Calculated properties

Crystal, Space group, Theory, Result
orthorhombic vanadium pentoxide (V2O5), "Fdd2, #43", r²SCAN, Fröhlich coupling constant for electrons 2.67; Fröhlich polaron binding energy for electrons 307.0 meV; Fröhlich hole–LO-phonon coupling constant α 5.31; high-frequency relative permittivity used in polaron modelling 3.13; total (electronic + ionic) dielectric constant used for polaron modeling 5.8; mean LO-phonon energy E_LO 112 meV
monoclinic Ba3In2P4, "C2/c, #15", r2SCAN+rVV10, Fröhlich coupling constant for electrons 1.22; Fröhlich polaron binding energy for electrons 33.6 meV; phonon-renormalised electron mass (Fröhlich polaron) 0.755 m_0; Fröhlich hole–LO-phonon coupling constant α 1.05; binding energy of the large hole polaron 29.7 meV; Fröhlich polaron mass for holes 0.594 m_0